Computed values

| crystal | space group | case | theory | remark | result |
|---|---|---|---|---|---|
| chalcopyrite magnesium germanium diarsenide | - | put: Ga, on: Ge, density: 19, kelvin: 700, level: hse06-edges | py-sc-fermi, on r²SCAN's energies with HSE06's band edges | - | log10 valence-band hole density (cm⁻³, T = 700 K) 14.6; Fermi energy E$_F$ above the valence band maximum at 700 K 0.66 eV |
| wolframite-type magnesium tungsten oxide | P2/c | put: Na, on: Mg, density: 19, kelvin: 700, level: hse06-edges | py-sc-fermi, on r²SCAN's energies with HSE06's band edges | - | log10 valence-band hole density (cm⁻³, T = 700 K) 7.2; Fermi energy E$_F$ above the valence band maximum at 700 K 1.96 eV |
| In2WO6 | P212121 | - | py-sc-fermi, on r²SCAN's energies with HSE06's band edges | perhaps far too low | log10 valence-band hole density (cm⁻³, T = 700 K) 2.2 |
| LuTa$_3$O$_9$ | P2$_1$/m | - | py-sc-fermi, on r²SCAN's energies with HSE06's band edges | or less | log10 valence-band hole density (cm⁻³, T = 700 K) 4.7 |